DFT results

compound & space group & case & method & remark & result \\
\hline
Cu6Zn3Sn3Se4S8 & Cm, No. 8 & Er-on-Cu substitution, Wyckoff site 4b, x = 0.34, y = 0.24, z = 0.67, growth conditions minimizing the defect formation energy & r²SCAN with HSE06 band edges & further charges may be stable & formation energy with Fermi level in mid gap 2.27 eV \\
tetragonal AgInGeTe₄ & I4̄, tetragonal & vacant silver site (Va_Ag) & DD-RSH-CAM & - & transition level above valence band (0/-1) 0.03 eV; transition level below conduction band (0/-1) 1.37 eV \\